Simulation summary

Within AM05, the (100) surface of BaAgSF (P4/nmm) (16.8 Å thick) (remark: doubtful: it includes the strain energy of another functional's geometry) is found to have a γ$_{surf}$ of 0.6 J/m².
Within PET-OMat-S (machine-learned potential), the (101) surface of AuCu$_{4}$ (I4/mmm) (10.7 Å thick) is found to have a γ$_{surf}$ of 1.3 J/m². Experiment gives Cu0.8Au0.2 (alloy) a mean surface energy of 1.16 J/m² (1123 K).
The (0001) surface of Fe$_{3}$Ni (R$\bar{3}$m) (5.7 Å thick) was studied in DFT (PBEsol), where its γ$_{surf}$ equals 2.8 J/m².
The (11$\bar{2}$0) surface of PbCdSnS$_{3}$ (P3m1) (6.0 Å thick) was studied in MS0 (remark: doubtful: it includes the strain energy of another functional's geometry), where its γ$_{surf}$ equals 0.4 J/m².